Simulation summary

* a-Al2O3 (7.2 OH/nm²), reaction O-H* + MoO2Cl2 → O-MoO2Cl* + HCl at a full inhibitor layer of acetic acid (bound by AcOH + OH* → C2H3O2* + H2O; 5.4 per nm²), less one molecule per cell,, at a gas pressure of 10 Pa, in a 1.11 nm² simulation cell: transition-state theory on rev-vdW-DF2//r²SCAN+rVV10 (remark: not checked against measurements; one patch of a glass that a learned potential made; the reference layer relaxed to a lower form; the slab has a lower form; with estimated vibrations) log10 of the net rate per site in s⁻¹, ignoring competing reactions (250 °C) -4.9, log10 of the net rate per site in s⁻¹, ignoring competing reactions (400 °C) -4.0, log10 of the net rate per site in s⁻¹, ignoring competing reactions (550 °C) -3.4